Simulation summary

When monoclinic calcium vanadium oxide (Ca2V3O8) in C2/m is calculated with PBEsol+DMFT, the largest paramagnetic-state d-shell local moment at long times is 0.995 μB and the highest instantaneous on-site magnetic moment of the d electrons is 1.564 μB.

When tetragonal thallium palladium copper fluoride (Tl2PdCuF6) in I4/mmm is calculated with PBEsol+DMFT, the largest paramagnetic-state d-shell local moment at long times is 1.815 μB and the highest instantaneous on-site magnetic moment of the d electrons is 1.861 μB.

When FePt4 in I4/m is calculated with PBEsol+DMFT, the largest paramagnetic-state d-shell local moment at long times is 2.815 μB and the highest instantaneous on-site magnetic moment of the d electrons is 2.976 μB.

When the (001) facet of monoclinic hafnium molybdenum carbide (Hf2Mo2C3) in C2/m (t_film = 15.6 Å) is calculated with PBEsol+DMFT, the largest paramagnetic-state d-shell local moment at long times is 0.244 μB, the highest instantaneous on-site magnetic moment of the d electrons is 1.762 μB and the mass enhancement m*/m is 1.102.